First-principles data

1. monoclinic Na2 Se3 Zr1 (space group C2/m, #12), (010) slab, 17.9-Å-thick slab: r2SCAN (remark: doubtful: it includes the strain energy of another functional's geometry) E_surf 0.75 J m⁻²
2. CaPb4S5 (space group Immm), (010) surface, 8.8 Å film: LAK (remark: doubtful: it includes the strain energy of another functional's geometry) E_surf 0.33 J m⁻²